Computed values

compound	space group	functional	remark	effective mass of electrons [m0]
rhombohedral NiSnCl6	R3	rev-vdW-DF2	doubtful	3.66